With r²SCAN, we obtain for LaMgFeAl₂ (P4/mmm) a volume-normalized absorption cross section of a small nanosphere in water (400–700 nm) of 14 μm²/μm³ and a volume-normalized absorption cross section of a small nanosphere in water (700–1350 nm) of 5.6 μm²/μm³.
Calculations on Mg₁₅Sb (P6̄m2) with r²SCAN yield a volume-normalized absorption cross section of a small nanosphere in water (400–700 nm) of 6.4 μm²/μm³ and a volume-normalized absorption cross section of a small nanosphere in water (700–1350 nm) of 1.5 μm²/μm³.